Computed values

We ran r2SCAN+D4 on Se substituting for Be in BeO [P42/mnm] (1 in 16) (remark: doubtful: it includes the strain energy of another functional's geometry) and found that its substitution energy is 10.5 eV.